We ran r2SCAN on Ge3C (P3m1) and found that its lattice constant a is 3.604 Å, its lattice constant c is 6.085 Å, its density is 5.577 g/cm³ and its mean distance to the nearest neighbour is 2.126 Å.

When tetragonal ordered Sn0.2Si0.3Ge0.5 (I-4m2) is calculated with PBEsol, the lattice constant a is 4.070 Å, the lattice constant c is 28.85 Å, the density is 4.758 g/cm³, the mean distance to the nearest neighbour is 2.462 Å, the shortest distance from Sn to its first shell of neighbours is 2.596 Å and the longest distance from Sn to its first shell of neighbours is 2.596 Å.

We ran LDA on rhombohedral SnBiSbTe4 (R3m) and found that its volume is 32 Å³/atom.

When LiBi2 (Cmcm) is calculated with PBEsol, the volume is 27 Å³/atom.

We ran PBEsol on rhombohedral Bi2MnFeO6 (R3) (+3% biaxial strain parallel to (0001), zero out-of-plane strain) and found that its mean distance to the nearest neighbour is 2.042 Å, its shortest distance from O to its first shell of neighbours is 1.954 Å and its longest distance from O to its first shell of neighbours is 2.150 Å.

We ran WC on rhombohedral Nb2Zr2TiN5 (R-3m) (remark: doubtful: the k-mesh, or the interpolation on it, may be too coarse) and found that its density of states within about 0.2 eV of the Fermi level is 0.358 states/eV per atom.

We ran SevenNet-l3i5 (machine-learned potential) on rhombohedral ordered Na0.5Li0.5NbO3 (R3) and found that its volume is 13 Å³/atom.

We ran PBE on cubic V2Co9Ni12C6 (Fm-3m) and found that its volume is 9 Å³/atom.